Calculated properties

TiW$_{2}$MoSe$_{4}$Te$_{3}$S (No. 6) by PBE+D3(BJ) (remark: doubtful: the cell and its end members may not have kept one structure) => formation energy referenced to the Pm phases of W$_{3}$MoSe$_{4}$Te$_{3}$S and Ti$_{3}$MoSe$_{4}$Te$_{3}$S 17.35 meV/atom
In$_{3}$GaTe$_{2}$Se$_{2}$ (No. 156), neutral Ga self-interstitial (Ga$_{i}$), 32-atom cell, from the pure elements by optB88-vdW (remark: doubtful: it includes the strain energy of another functional's geometry) => formation energy 0.94 eV